{"compound": "hexagonal Ni3RuSb3", "space_group": "P63/mmc", "method": "r2SCAN+rVV10", "formation energy [eV per atom]": 0.05}
{"compound": "trigonal magnesium silicon arsenide (MgSiAs2)", "space_group": "P3m1", "method": "r2SCAN+rVV10", "formation energy [eV per atom]": -0.15}